First-principles data

Compound	Symmetry	System	Functional	Remark	Result
NbN	Fm-3m	in compression along [111], other stresses relaxed	r2SCAN	in r2SCAN the structure is unstable, or nearly so, even before it's strained	lateral strain normal to both the load axis and [1-10] at 0.8% axial compression 0.3 %; lateral strain normal to both the load axis and [1-10] at 2% axial compression 0.8 %; lateral strain normal to both the load axis and [1-10] at 4% axial compression 1.6 %; lateral strain normal to both the load axis and [1-10] at 6% axial compression 2.3 %; lateral strain normal to both the load axis and [1-10] at 8% axial compression 3.1 %; lateral strain normal to both the load axis and [1-10] at 10% axial compression 4.0 %
wurtzite GaN	P63mc	Ca on Ga's site next to Mn on Ga's site, net spin 3 μB at charge 0 and 4 μB at charge -1	r2SCAN	such barriers missed their lab check, and real ones can be far lower	classical electron-capture energy barrier from the crossing of the configuration-coordinate curves, initial charge 0 0.09 eV; E_b (Marcus), electron capture, q = 0 0.11 eV; nonradiative hole capture barrier in the Marcus approximation, charge state -1 before capture 0.20 eV
an O vacancy with added N near the interface of amorphous HfO2 on amorphous In3GaZn2O8	-	6.4 Å into the amorphous In3GaZn2O8 from interface 1	r2SCAN	one site in one model; a lower structure may be missing; the defect moves or rebonds away from this site; includes a wider rearrangement of the stack; its depth differs with its charge; not checked against measurements	binding energy of N relative to a free N atom (positive if bound), Fermi level at the VBM of amorphous In3GaZn2O8 2.74 eV
α-cristobalite SiO2(101) surface with 4.9 single silanol groups per nm²	-	surface O atom (bonded to H and Si, and to Hf of the adsorbate; level with the adsorbate-free surface's top heavy atom) beside the adsorbed product of the step O-Hf(NEtMe)3* + AcOH → O-Hf(NEtMe)2(OAc)* + HNEtMe (earlier: Hf(NEtMe)4 binds at O-H and loses NEtMe as HNEtMe), coverage 0.61 per nm²	r2SCAN on r2SCAN+rVV10 geometries	the product may have lower forms	Bader effective charge of oxygen in the ground state -1.48 e; q_Bader(O) with the core hole (hole charge included) -1.05 e
rhombohedral LaAlO3	R-3c	Mg on Al's site next to Si on Al's site, charge 0, atom: O with 1 Si at 1.75 Å, 1 Mg at 2.06 Å and 4 La at 2.53 to 2.86 Å, 1.7 Å from the defect	PBEsol ΔSCF on r2SCAN geometries	such values missed their lab check	change in oxygen 1s binding energy from its perfect-crystal value 0.17 eV
4H polytype SiC(11-20), adsorbed S coverage 7.5 nm⁻² on the initially clean surface	-	reaction 1/2 S2(g) → S(surface), 1.07 nm² cell	r2SCAN+rVV10	this method missed its lab check on metals	ΔE_r averaged over coverage from 0 to this value -2.19 eV; coverage-averaged reaction energy, 3.7 nm⁻² → this coverage -2.02 eV
β-Si3N4(0001) with 6.0 F and 6.0 NH per nm²	-	one impact of a neutral 50 eV Ar atom, incident along the normal, on a line that passes 0.15 Å from H 0.7 Å above the top and 0.52 Å from N 0.2 Å below the top, slab at 0 K, depths below the host's highest atom, negative above it	r2SCAN molecular dynamics	one trajectory, not a mean	projectile kinetic energy E_k at time 0.8 fs 50.03 eV; projectile kinetic energy E_k at time 5 fs 49.96 eV; projectile kinetic energy E_k at time 9.2 fs 48.97 eV; projectile kinetic energy E_k at time 13.5 fs 42.34 eV; projectile kinetic energy E_k at time 16.7 fs 32.12 eV; projectile kinetic energy E_k at time 18.3 fs 27.93 eV
ferroelectric orthorhombic hafnium oxide	-	complex of C substituting for O and Sc substituting for Hf, charge 0, spin 1/2, on the O site with 3 Hf at a mean 2.10 Å, about C1 symmetry, nucleus: O with 1 C at 1.42 Å, 1 Sc at 2.06 Å and 1 Hf at 2.14 Å, 1.42 Å from the atom with the most spin	r2SCAN on HSE06 geometries	this charge is never the stable one; the electron may be partly the host's own; in a test radical the isotropic part was over 25% off the all-electron value	isotropic hyperfine parameter a for ¹⁷O -24.0 MHz; ¹⁷O anisotropic HFCC A_aniso (A∥ = A_iso + 2A_aniso) -18.9 MHz
clean Pd(111)	-	surface Pd atom (bonded to 9 Pd, and to C of the adsorbate; 0.2 Å above the adsorbate-free surface's top heavy atom; one of 2 alike) beside reacted InMe3 (split into CH3In (on Pd) and 2 × CH3 (on Pd)), coverage 0.95 per nm²	r2SCAN+rVV10	other products may be lower	smallest bond length d(Pd–Pd) 2.74 angstrom; largest bond length d(Pd–Pd) 2.89 angstrom; substrate–adsorbate bond distance d(Pd–C) 2.04 angstrom
hexagonal lanthanum oxide	-	Cu substituting for La, charge +2, spin 1, about C1 symmetry, nucleus: La with 7 O at 2.29 to 2.70 Å, 2.69 Å from the atom with the most spin	HSE06	a lower, rearranged state exists	net spin within the atom's Voronoi cell 0.012 electrons; local s-channel spin population (PAW-sphere projection) 0.001 electrons; integrated p spin density inside the atomic PAW sphere 0.011 electrons; N_d↑ − N_d↓ in the atom's PAW sphere -0.003 electrons; f-orbital spin population in the atom's PAW sphere 0.003 electrons
anatase TiO2	I41/amd	Cr on Ti's site, charge +2, spin 1, about Cs symmetry, nucleus: O with 3 Ti at 1.92 to 1.99 Å, 4.35 Å from the atom with the most spin, mean of 2 alike	r2SCAN on HSE06 geometries	a lower, rearranged state exists; the ground state is unsure; in a test radical the isotropic part was over 25% off the all-electron value	isotropic hyperfine parameter a for ¹⁷O -4.13 MHz; ¹⁷O anisotropic HFCC A_aniso (A∥ = A_iso + 2A_aniso) -3.11 MHz
bond scission in Mo(NH3)(PF3)3* to give Mo(NH3)(PF3)2* and PF3* on a β-Mo2N(001) slab terminated by Mo and N atoms	-	-	harmonic transition-state theory on r2SCAN+rVV10//rev-vdW-DF2	the same calculation in rev-vdW-DF2 missed its lab check on barriers; a lower path, on which other bonds change too, may exist; only an estimate, as no saddle converged	decadic logarithm of the forward rate coefficient in s⁻¹ at 200 °C 6.6; decadic logarithm of the forward rate coefficient in s⁻¹ at 300 °C 7.7; decadic logarithm of the forward rate coefficient in s⁻¹ at 400 °C 8.4; log10 k_b (s⁻¹ per site, unit coverages) at 300 °C 3.6
amorphous In-Zn-O with In:Zn = 1:2	-	In atom (with a share of the trapped electrons; neighbours O at 2.13, 2.25 and 2.27 Å; nearest metal Zn at 3.07 Å; 2.42 Å from the defect) at interstitial H (charge -1; as a hydroxyl; nearest metals In at 2.4 Å, Zn at 2.5 Å, Zn at 2.5 Å, In at 2.6 Å and Zn at 3.4 Å)	LAK ΔSCF on r2SCAN geometries	not checked against measurements; a learned potential made the glass; it may ionize in a larger cell; metals trap two of the electrons, and in HSE06 such forms are almost never as stable as charge +1; without the cell's charged background, about 0.2 eV higher per unit of positive charge	In 3d core-level shift (CLS) from the mean In binding energy in the pristine film -0.42 eV
MgO	Fm-3m	N on O's site next to a vacancy of O, charge +2, spin 1/2, about C2 symmetry, nucleus: Mg with 4 O at 1.96 to 2.09 Å and 1 N at 2.07 Å, 2.07 Å from the atom with the most spin, mean of 2 alike	DD-PBE0 on HSE06 geometries	-	²⁵Mg quadrupolar coupling constant C_Q -9.45 MHz; net spin within the atom's Voronoi cell -0.008 electrons
the reaction Ni(tmeda)Cl2* + Zn* → Ni(tmeda)Cl* + ZnCl* on Ni(111)	-	tmeda: tetramethylethylenediamine	r2SCAN+rVV10//rev-vdW-DF2	the same calculation in rev-vdW-DF2 missed its lab check; only an estimate, as no saddle converged	activation energy relative to the separately adsorbed reactants 0.20 eV
cubic vanadium nitride (VN)	No. 225	in shear on (110) along [1-10], other stresses relaxed	r2SCAN	not checked against measurements; in r2SCAN the structure is unstable, or nearly so, even before it's strained; run without spin, though a magnetic state lies lower at the highest stress; earlier instabilities weren't tested	critical engineering shear strain at the stress peak 21 %
clean bixbyite In2O3(111)	-	top In atom (originally bonded to 5 O) carrying 1 SCH3 (the surface has 1 H on its O atoms), 1.78 nm² cell	r2SCAN+rVV10	a state may be metastable	Σq_Bader over the ligands -0.43 e; Δz(In), outward positive 0.02 angstrom; number of surface atoms still bonded to the In atom 4
C	Fd-3m	Be on C's site next to S on C's site, charge -1, spin 1/2, about Cs symmetry, nucleus: C with 4 C at 1.54 to 1.56 Å, 2.96 Å from the atom with the most spin	r2SCAN on HSE06 geometries	in a test radical the isotropic part was over 25% off the all-electron value	¹³C isotropic hyperfine parameter a_iso 28.1 MHz; anisotropic ¹³C HFC A_aniso (A∥ = A_iso + 2A_aniso) 1.17 MHz
V_N near the Si3N4/GaN interface on the polar faces of GaN	-	2.2 Å into the amorphous Si3N4 from interface 2, the N face, (000-1), of GaN against Si3N4, at a site bonded to 3 Si	HISS	one site in one model; a metastable level in HSE06; a nearby site is lower; a lower state of another sort isn't counted; its rebonding leaves an atom further out short of a bond; not converged with the cell's size; the same calculation in HSE06 missed its lab check	energy of the +3/+2 transition level relative to the valence-band edge of GaN 2.16 eV
amorphous Ga-Zn oxide (Ga:Zn = 1:1)	-	O atom (bonded to 2 Ga and 1 Zn; 3.47 Å from the defect) at interstitial H (charge +1; as a hydroxyl; nearest metals Ga at 2.4 Å, Zn at 2.6 Å, Ga at 2.7 Å, Zn at 2.9 Å and Ga at 3.1 Å)	LAK on r2SCAN geometries	such values missed their lab check; a learned potential made the glass	¹⁷O C_Q 4.23 MHz
the second transition state in the aqueous cleavage of the Si-P bond of SiF3-PH2 (a cluster model of phosphorus-doped silicon) by HF	-	3 further explicit waters, etchant at 1 mol/L, associative path; at this point: 2 H transfers	B3LYP-D4/C-PCM	-	length of the Si–P bond to the leaving group 2.283 angstrom; imag. freq. (abs. value) 1026 cm-1
Si(100)-(2×1), with one H on each dimer atom	-	reaction Si-H* + SiH3(NiPr2) → Si-NiPr2* + SiH4 (ligand's swap with surface hydrogen), 1.18 nm² cell	r2SCAN+rVV10	-	surface-normal dipole of the simulation cell at the TS minus that of the surface before reaction (positive outwards) 0.23 e Å; net charge on the reacting H atom from Hirshfeld population analysis of the transition state -0.11 e; net charge on the reacting N atom from Hirshfeld population analysis of the transition state -0.10 e; outward dipole moment change Δμ per cell after the reaction step, relative to the surface before it, excluding any gas-phase product 0.34 e Å
a-InGaZnO4 at a low density of 4.75 g/cm³	-	Ga atom (neighbours O at 1.79, 1.83, 1.89 and 1.94 Å; nearest metal Zn at 2.89 Å; 6.19 Å from the defect) at an O vacancy holding one H (charge 0; as H on metal; the missing O was bonded to 1 Ga and 2 Zn; nearest metals Ga at 1.7 Å, Zn at 2.8 Å, Zn at 2.8 Å, In at 3.0 Å and In at 3.6 Å)	LAK on r2SCAN geometries	a learned potential made the glass; this form is never the stable one in HSE06	l = 0 component of the spin population in the atom's PAW augmentation sphere 0.005 electrons; p component of the local spin magnetization in the PAW sphere 0.004 electrons; atomic d spin population ρ_d within the PAW radius 0.001 electrons
reaction HCl* → Cl* + H* on Ru/Si-terminated CsCl-type RuSi(110) precovered with 3.1 Cl per nm²	-	0.97 nm² cell	r2SCAN+rVV10//rev-vdW-DF2	the same calculation in rev-vdW-DF2 missed its lab check on clean surfaces' barriers	E_a,rev (from separately adsorbed products) 1.15 eV; difference in gas-referenced transition-state energy between the covered and clean surfaces (covered − clean) -0.03 eV